Computed values

| compound | symmetry | case | functional | result |
|---|---|---|---|---|
| MnGaSi | I4/mmm | (001) surface, 9.2 Å slab | DFT-PBEsol | density of states within about 0.2 eV of the Fermi energy 0.529 states/eV per atom |
| Mn2Zr2CGe2 | I4/mmm | - | DFT-PBEsol | density of states within about 0.2 eV of the Fermi energy 0.644 states/eV per atom; electron spin polarization in an energy window around E_F -12.94 %; Hill-averaged shear modulus G_H 105.7 GPa; Hill-averaged Young's modulus 264.7 GPa; elastic stiffness constant C11 348.4 GPa; elastic stiffness constant C12 141.3 GPa |
| Y4ScS4 | I4/m | (101) surface, 9.1 Å slab | r²SCAN+SOC | density of states within about 0.2 eV of the Fermi energy 0.641 states/eV per atom |
| Ti2NbIn | Fm-3m | (110) surface, 6.9 Å slab | DFT-HSE06 | density of states within about 0.2 eV of the Fermi energy 0.885 states/eV per atom |
| RhAg8 | I4/mmm | - | r²SCAN+SOC | density of states within about 0.2 eV of the Fermi energy 0.368 states/eV per atom |
| Sc2RhGa3 | P63/mmc | (10-10) surface, 9.1 Å slab | DFT-r2SCAN | density of states within about 0.2 eV of the Fermi energy 0.514 states/eV per atom |
| Zr2MoGe2 | P4/mbm | (101) surface, 9.9 Å slab | optPBE-vdW | density of states within about 0.2 eV of the Fermi energy 0.661 states/eV per atom |
| La4GeSb | - | (001) slab, around 9 Å in thickness, indices relative to the ordered structure's axes, outermost Sb exchanged for Bi | DFT-HSE06 | density of states within about 0.2 eV of the Fermi energy 0.917 states/eV per atom |